Task: estimate the DFT-r2SCAN result for GaAs (gallium arsenide) (space group #216) (under uniaxial tension along [221], all other stress components relaxed).
Answer: strain energy at 1% tensile strain 0.9 meV atom⁻¹, strain energy at 2.5% tensile strain 5.7 meV atom⁻¹, strain energy at 5% tensile strain 21.6 meV atom⁻¹, strain energy at 7.5% tensile strain 46.4 meV atom⁻¹, strain energy at 10% tensile strain 78.5 meV atom⁻¹ and strain energy at 12.5% tensile strain 116.1 meV atom⁻¹

Task: estimate the DFT-r2SCAN result for Al (aluminum) (space group #225) ((001)[110] shear loading, all other σ_ij = 0).
Answer: strain energy at 1.4% shear strain 0.5 meV atom⁻¹, strain energy at 3.5% shear strain 2.9 meV atom⁻¹, strain energy at 7% shear strain 11.3 meV atom⁻¹, strain energy at 10.5% shear strain 25.2 meV atom⁻¹, strain energy at 14% shear strain 43.5 meV atom⁻¹ and strain energy at 17.5% shear strain 65.2 meV atom⁻¹

Task: estimate the DFT-r2SCAN result for Nb (niobium) (space group #229) ((001)[100] shear loading, all other σ_ij = 0) (remark: the structure may change to another form before the highest stress).
Answer: strain energy at 4.4% shear strain 1.1 meV atom⁻¹, strain energy at 5.2% shear strain 1.4 meV atom⁻¹, strain energy at 6.1% shear strain 1.7 meV atom⁻¹, strain energy at 7% shear strain 2.0 meV atom⁻¹, strain energy at 10.5% shear strain 6.4 meV atom⁻¹ and strain energy at 14% shear strain 17.8 meV atom⁻¹

Q: What does DFT-r2SCAN give for an ordered substitutional alloy with Sn occupying 1/16 of the Si sites in Si (silicon) (space group #227) (neutral Si15Sn supercell, space group F-43m, uniaxial tension along [111], all other stress components relaxed)?
A: The strain energy at 1% tensile strain is 1.2 meV atom⁻¹, the strain energy at 2.5% tensile strain is 7.2 meV atom⁻¹, the strain energy at 5% tensile strain is 27.9 meV atom⁻¹, the strain energy at 7.5% tensile strain is 60.7 meV atom⁻¹, the strain energy at 10% tensile strain is 104.0 meV atom⁻¹ and the strain energy at 12.5% tensile strain is 155.6 meV atom⁻¹.

Q: What does DFT-r2SCAN give for Ru (space group P63/mmc) (in biaxial tension in (0001), equal strains in the plane, free along its normal)?
A: The E_strain at 12% biaxial strain is 521.5 meV atom⁻¹, the E_strain at 14% biaxial strain is 647.3 meV atom⁻¹ and the E_strain at 16% biaxial strain is 768.8 meV atom⁻¹.

Task: estimate the DFT-r2SCAN result for SiC (silicon carbide) (space group #186) (4H phase, sheared along [11-2-3] on (11-22), remaining stresses zero).
Answer: strain energy at 35% shear strain 828.4 meV atom⁻¹

Task: estimate the DFT-r2SCAN result for AlN (aluminum nitride) (space group #186) (wurtzite, (11-22)[11-2-3] shear, all other stress components relaxed).
Answer: strain energy at 15.8% shear strain 94.1 meV atom⁻¹ and strain energy at 17.5% shear strain 109.7 meV atom⁻¹

Q: What does DFT-r2SCAN give for PtAl2 (platinum dialuminide) (space group #225) (C1 (fluorite) structure, fully relaxed tensile deformation in the [110] direction) (remark: past the first instability in r2SCAN)?
A: The strain energy at 20% tensile strain is 292.0 meV atom⁻¹, the strain energy at 21.2% tensile strain is 323.0 meV atom⁻¹ and the strain energy at 21.9% tensile strain is 338.7 meV atom⁻¹.

Q: What does DFT-r2SCAN give for CoSi2 (cobalt disilicide) (space group #225) (fluorite structure, equibiaxial tensile strain in the (110) plane, relaxed along the plane normal) (remark: past the first instability in r2SCAN)?
A: The E_strain at 14% biaxial strain is 275.3 meV atom⁻¹, the E_strain at 14.5% biaxial strain is 292.0 meV atom⁻¹, the E_strain at 15% biaxial strain is 307.9 meV atom⁻¹ and the E_strain at 16% biaxial strain is 338.1 meV atom⁻¹.

Task: estimate the DFT-r2SCAN result for NiSi (space group Pnma) (MnP-type structure, axes b < a < c, in shear on (001) along [010], other stresses relaxed).
Answer: strain energy at 10.9% shear strain 45.5 meV atom⁻¹, strain energy at 11.4% shear strain 48.4 meV atom⁻¹, strain energy at 12.2% shear strain 53.9 meV atom⁻¹ and strain energy at 14% shear strain 64.0 meV atom⁻¹

Q: What does DFT-r2SCAN give for GaN (gallium nitride) (space group #186) (hexagonal wurtzite, tensile loading parallel to [2-1-10], cell otherwise free to deform)?
A: The strain energy at 15% tensile strain is 185.8 meV atom⁻¹, the strain energy at 17.5% tensile strain is 240.7 meV atom⁻¹, the strain energy at 20% tensile strain is 298.5 meV atom⁻¹, the strain energy at 22.5% tensile strain is 358.2 meV atom⁻¹, the strain energy at 25% tensile strain is 418.1 meV atom⁻¹ and the strain energy at 26.4% tensile strain is 450.7 meV atom⁻¹.

Q: What does DFT-r2SCAN give for TiN (titanium nitride) (space group #225) (compressed along the [100] axis, cell otherwise free to relax)?
A: The elastic strain energy per atom under a compressive strain of 0.8% is 1.1 meV atom⁻¹, the elastic strain energy per atom under a compressive strain of 2% is 7.3 meV atom⁻¹, the elastic strain energy per atom under a compressive strain of 4% is 31.6 meV atom⁻¹, the elastic strain energy per atom under a compressive strain of 6% is 77.4 meV atom⁻¹, the elastic strain energy per atom under a compressive strain of 8% is 149.7 meV atom⁻¹ and the elastic strain energy per atom under a compressive strain of 10% is 254.7 meV atom⁻¹.

Q: What does DFT-r2SCAN give for TaN (tantalum nitride) (space group #187) (WC-type phase, uniaxially strained normal to (0001), no Poisson relaxation) (remark: past the first instability in r2SCAN)?
A: The strain energy at 15% tensile strain is 495.4 meV atom⁻¹, the strain energy at 18% tensile strain is 678.5 meV atom⁻¹, the strain energy at 21% tensile strain is 878.8 meV atom⁻¹, the strain energy at 24% tensile strain is 1092.6 meV atom⁻¹, the strain energy at 27% tensile strain is 1316.7 meV atom⁻¹ and the strain energy at 30% tensile strain is 1547.9 meV atom⁻¹.

Task: estimate the DFT-r2SCAN result for SiO2 (silica) (space group #152) (alpha-quartz form, [0001] tensile test, cell otherwise relaxed) (remark: past the first instability in r2SCAN).
Answer: strain energy at 47.5% tensile strain 1146.6 meV atom⁻¹

Task: estimate the DFT-r2SCAN result for Pt (platinum) (space group #225) ((111)[1-10] shear loading, all other σ_ij = 0) (remark: a lower, probably false magnetic state was set aside).
Answer: strain energy at 1.4% shear strain 0.4 meV atom⁻¹, strain energy at 2.4% shear strain 1.2 meV atom⁻¹, strain energy at 3% shear strain 1.7 meV atom⁻¹, strain energy at 3.5% shear strain 2.3 meV atom⁻¹, strain energy at 4.4% shear strain 3.3 meV atom⁻¹ and strain energy at 5.2% shear strain 4.4 meV atom⁻¹

Task: estimate the DFT-r2SCAN result for NiAl (nickel monoaluminide) (space group #221) (strained along the (100) plane normal, no lateral cell relaxation) (remark: run without spin, though a magnetic state lies lower at the highest stress).
Answer: strain energy at 1.2% tensile strain 1.2 meV atom⁻¹, strain energy at 3% tensile strain 7.0 meV atom⁻¹, strain energy at 6% tensile strain 26.1 meV atom⁻¹, strain energy at 9% tensile strain 55.1 meV atom⁻¹, strain energy at 12% tensile strain 91.9 meV atom⁻¹ and strain energy at 15% tensile strain 135.4 meV atom⁻¹

Q: What does DFT-r2SCAN give for Ta (space group Im-3m) (in biaxial tension in (111), equal strains in the plane, free along its normal) (remark: past the first instability in r2SCAN)?
A: The E_strain at 8% biaxial strain is 154.7 meV atom⁻¹, the E_strain at 10% biaxial strain is 239.2 meV atom⁻¹, the E_strain at 12% biaxial strain is 343.9 meV atom⁻¹, the E_strain at 14% biaxial strain is 467.0 meV atom⁻¹, the E_strain at 16% biaxial strain is 605.5 meV atom⁻¹ and the E_strain at 18% biaxial strain is 756.3 meV atom⁻¹.

Task: estimate the DFT-r2SCAN result for LiNbO3 (space group R3c) (LiNbO3-type structure, in compression along [10-10], other stresses relaxed).
Answer: elastic strain energy per atom under a compressive strain of 12% 107.3 meV atom⁻¹, elastic strain energy per atom under a compressive strain of 14% 150.1 meV atom⁻¹ and elastic strain energy per atom under a compressive strain of 16% 201.5 meV atom⁻¹

Q: What does DFT-r2SCAN give for CdTe (cadmium telluride) (space group #216) ((111)[11-2] shear loading, all other σ_ij = 0)?
A: The strain energy at 56% shear strain is 182.4 meV atom⁻¹.

Q: What does DFT-r2SCAN give for ZrB2 (space group P6/mmm) (AlB2-type structure, in shear on (0001) along [1-100], other stresses relaxed) (remark: past the first instability in r2SCAN)?
A: The strain energy at 24.5% shear strain is 404.6 meV atom⁻¹, the strain energy at 28% shear strain is 499.8 meV atom⁻¹ and the strain energy at 31.5% shear strain is 594.2 meV atom⁻¹.

Task: estimate the DFT-r2SCAN result for TiSi2 (space group Fddd) (C54 structure, axes b < a < c, in shear on (001) along [100], other stresses relaxed).
Answer: strain energy at 1.4% shear strain 0.7 meV atom⁻¹, strain energy at 3.5% shear strain 4.3 meV atom⁻¹, strain energy at 7% shear strain 17.3 meV atom⁻¹, strain energy at 10.5% shear strain 39.4 meV atom⁻¹, strain energy at 14% shear strain 70.3 meV atom⁻¹ and strain energy at 17.5% shear strain 108.8 meV atom⁻¹

Q: What does DFT-r2SCAN give for CaF2 (calcium fluoride) (space group #225) (CaF2-type, under pure shear stress on (111) along [11-2]) (remark: past the first instability in r2SCAN)?
A: The strain energy at 28% shear strain is 134.9 meV atom⁻¹.

Task: estimate the DFT-r2SCAN result for Ga2O3 (gallium oxide) (space group #12) (isostructural with β-Ga2O3, a > c > b, 104° between a and c, [010] tensile strain under uniaxial stress conditions).
Answer: strain energy at 1% tensile strain 0.8 meV atom⁻¹, strain energy at 2.5% tensile strain 5.3 meV atom⁻¹, strain energy at 5% tensile strain 20.4 meV atom⁻¹ and strain energy at 7.5% tensile strain 43.2 meV atom⁻¹

Task: estimate the DFT-r2SCAN result for Al2O3 (space group R-3c) (corundum-type structure, in biaxial tension in (0001), equal strains in the plane, free along its normal) (remark: past the first instability in r2SCAN).
Answer: E_strain at 21% biaxial strain 929.3 meV atom⁻¹ and E_strain at 22% biaxial strain 993.6 meV atom⁻¹